First-principles data

r²SCAN+rVV10 gives Cl2 adsorbed on bare In0.5Ga0.5As(110) (coverage 0.69 per nm², intact) (remark: this method missed its lab check; the alloy is an ordered stand-in; at best metastable, as a reacted form is lower in r2SCAN+rVV10) an adsorption energy (negative if bound) of -0.71 eV.
r²SCAN+rVV10 gives CH4 adsorption on clean P4_2/mnm GeO2(110) (molecular adsorption, coverage 0.93 nm⁻²) (remark: depends on the slab's thickness) an adsorption energy (negative if bound) of -0.30 eV.
RPBE//rev-vdW-DF2 predicts that chd adsorbed on Rh(111) precovered with 1.9 (EtCp) per nm² (1.57 nm² cell, chd: 1,3-cyclohexadiene) (remark: the same calculation in rev-vdW-DF2 missed its lab check on clean surfaces) has an adsorption energy E_ads (negative = bound) of -0.39 eV.
rev-vdW-DF2//r²SCAN+rVV10 gives AlEt3 adsorbed on bare monoclinic HfO2(001) (molecular adsorption, coverage 0.95 nm⁻²) (remark: not checked against measurements; counts from the monomer, though the vapour can be largely dimers; the surface is metastable, as it has a lower form; at best metastable, as a reacted form is lower in r2SCAN+rVV10) an adsorption energy (negative if bound) of -2.21 eV.
RPBE-D3//r²SCAN+rVV10 gives RuCp2 adsorbed on InP(100)-(2×2), ending in P dimers with one H each (coverage 0.72 per nm², intact) (remark: not checked against measurements) an adsorption energy (negative if bound) of -0.64 eV.
rev-vdW-DF2 predicts that Ni(tmeda)Cl2 adsorbed on Ni/Si-terminated NiSi(111) precovered with 3.9 I per nm² (1.54 nm² cell, tmeda: tetramethylethylenediamine) (remark: this method missed its lab check on clean surfaces) has an adsorption energy E_ads (negative = bound) of -1.57 eV.
r²SCAN+rVV10//rev-vdW-DF2 predicts that CH3 adsorbed on Al-terminated D023-ZrAl3(110) (remark: the same calculation in rev-vdW-DF2 missed its lab check) has an adsorption energy E_ads (negative = bound) of -2.03 eV and a ΔE_form (ref. CH4(g) and H2(g)) of 0.31 eV.
rev-vdW-DF2 gives Ir(MeCp)(cod) adsorbed on Ir(111) precovered with 7.4 O per nm² (1.61 nm² cell, cod: 1,5-cyclooctadiene) (remark: this method missed its lab check on clean surfaces; includes a transfer of charge that depends on the cell, and is probably overstated) an adsorption energy E_ads (negative = bound) of -1.27 eV.
RPBE-D3//r²SCAN+rVV10 predicts that Ta(NMe2)5 adsorbed on Si(111), with one Cl on each top Si atom (molecular adsorption, coverage 0.87 nm⁻²) (remark: not checked against measurements; the gap nearly closes, so it's sensitive to the cell and method) has an adsorption energy (negative if bound) of -0.59 eV.
ωB97M-V//r²SCAN+rVV10 predicts that RuCp2 adsorbed on GaN(10-10), with one OH on each top Ga and one H on each top N (molecular adsorption, coverage 1.01 nm⁻²) (remark: not checked against measurements) has an adsorption energy (negative if bound) of -0.67 eV.
r²SCAN+rVV10 predicts that adsorption system of AsH3 on hydroxylated Y2O3(111) (bixbyite), 3.1 bridging OH nm^-2 (molecular adsorption, coverage 0.52 nm⁻²) (remark: not checked against measurements) has an adsorption energy (negative if bound) of -0.46 eV.
RPBE//rev-vdW-DF2 predicts that Al(C2H5)3 adsorbed on the CH3-precovered Al-terminated Al3Ta(110) surface (7.2 CH3/nm²) (surface cell area 1.4 nm²) (remark: the same calculation in rev-vdW-DF2 missed its lab check on clean surfaces; it may split as it lands; the layer has a lower arrangement that the search missed) has an adsorption energy E_ads (negative = bound) of 0.42 eV.
r²SCAN+rVV10//rev-vdW-DF2 predicts that (CH3)2NNH2 on Mo(110) with 8.0 preadsorbed Cl atoms per nm² (surface cell area 1.12 nm²) (remark: the same calculation in rev-vdW-DF2 missed its lab check on clean surfaces; the layer rearranges into a higher form than its reference, and a lower one may exist) has an adsorption energy E_ads (negative = bound) of -0.47 eV and an adsorption energy penalty vs. the clean surface (positive = weaker binding) of 1.50 eV.
RPBE//rev-vdW-DF2 predicts that MoOCl4 adsorbed on Si-terminated Mo3Si(110) precovered with 14.8 O per nm² (surface cell area 1.35 nm²) (remark: the same calculation in rev-vdW-DF2 missed its lab check on clean surfaces; the surface itself rearranges; an adsorbed state may be short-lived; only a state on top of the layer, and a chemisorbed one may have been missed; it may split as it lands; the layer has a lower arrangement that the search missed) has an adsorption energy E_ads (negative = bound) of 0.28 eV.
RPBE//rev-vdW-DF2 predicts that Cu(acac)2 adsorbed on Al-terminated θ-CuAl2(001) precovered with 2.7 CH3CH(CH2)CH3 per nm² (1.83 nm² cell, acac: acetylacetonate) (remark: the same calculation in rev-vdW-DF2 missed its lab check on clean surfaces; the surface itself rearranges; the layer rearranges into a higher form than its reference, and a lower one may exist; it may split as it lands; the search may have missed a lower arrangement of the layer) has an adsorption energy E_ads (negative = bound) of -0.36 eV.
r²SCAN+rVV10//rev-vdW-DF2 gives AlH2(CH3) on Al-terminated Ni2Al3(10-11) (remark: the same calculation in rev-vdW-DF2 missed its lab check) an adsorption energy E_ads (negative = bound) of -2.61 eV and a formation energy E_f with respect to solid aluminum and gaseous CH4 and H2 of -0.86 eV.